- Hg4I7Br (P-1): r2SCAN+rVV10 net moment 0.00 μB per atom
- Sr₂Au₃Sn₅ (Cmc2₁): r2SCAN+rVV10 net moment 0.00 μB per atom
- Sr8HfTi7O24 (I4mm): r2SCAN+U net moment 0.00 μB per atom
- BiMg₄Ga₇Sn₄N₁₆ (I4̄): r2SCANh net moment 0.00 μB per atom
- HgAl₄P₄Se (R3m): r2SCAN+rVV10 net moment 0.00 μB per atom
- BiAsS₃ (Pnma): r2SCAN+D4 net moment 0.00 μB per atom
- Ta6Nb3Te2S3 (P21/m): r2SCAN meta-GGA net moment 0.00 μB per atom
- IrSi₃P₃ (P1): r2SCAN+rVV10 net moment 0.00 μB per atom
- BaPt4In4 (P42/nmc): r2SCAN meta-GGA net moment 0.00 μB per atom
- ScInSe₃ (Cmc2₁): r2SCAN+rVV10 net moment 0.00 μB per atom
- YSc₂N₃ (P3̄m1): r2SCAN+rVV10 net moment 0.00 μB per atom
- Ba₂LaO₃ (Immm): r2SCAN meta-GGA net moment 0.00 μB per atom
- Ta₃Se₄ (P6₃/m): r2SCAN+rVV10 net moment 0.00 μB per atom
- Ir₂Ga (Pnma): r2SCANh net moment 0.00 μB per atom
- Sc4Ni3Rh (Pmmm): r2SCAN meta-GGA net moment 0.00 μB per atom
- YRhAg (Cmcm): r2SCAN meta-GGA net moment 0.00 μB per atom